DFT results

- amorphous InGaZnO<sub>4</sub> with a low mass density of 5.24 g cm⁻³, O atom (bonded to 2 Ga and 1 Zn; 3.52 Å from the defect) at interstitial H (charge -1; as H on metal; nearest metals In at 1.8 Å, In at 1.9 Å, Zn at 2.6 Å, Ga at 2.8 Å and In at 3.4 Å): HSE06 on r²SCAN geometries (remark: such values missed their lab check; a learned potential made the glass; usually not the lowest form at this charge; includes a lasting rearrangement of the glass) C_Q (e²qQ/h) of ¹⁷O 5.30 MHz